Simulation summary

InAl2As3 (1 0 0) surface (#31), thickness t = 6.2 Å
functional: HSE
E_vac − E_CBM: 4.63 eV

Lu5Si3 (#193), neutral Si vacancy, 32-atom supercell, Lu-rich conditions
functional: r²SCAN+D3(BJ)+SOC
remark: doubtful: it includes the strain energy of another functional's geometry
formation energy E_f: 1.34 eV

KNaGe2As2 (P3m1), (11-20) surface, 5.7 Å film
functional: PBEsol+D3(BJ)
E_vac − E_CBM: 2.54 eV

Te2As2Se (#166)
functional: PBEsol+D3(BJ)
lowest zone-center optical phonon frequency (negative if imaginary): 61.97 cm-1